First-principles data

DFT-r2SCAN run on BeCdGe₂P₄ (I4̄, tetragonal) finished: net spin moment = 0.00 μB/atom